r2SCAN meta-GGA gives NbPdSi in Pnma a net spin moment of 0.0 μB/atom.